Computed values

rhombohedral Sb (space group R3̄m, #166), -2% isotropic strain within the (0001) plane
functional: DFT-PBE
remark: doubtful
density of electronic states g(E) within roughly 0.2 eV on either side of the Fermi level: 0.127 states/eV per atom